Simulation summary

| Crystal | Method | Remark | Eth (thermochemical, 0 K) [eV] |
|---|---|---|---|
| gas-phase dissociative electron attachment e⁻ + Al(OMe) → Al⁻ + OCH3 | r2SCAN-D4//ωB97X-D3(BJ) | not checked against measurements | 4.22 |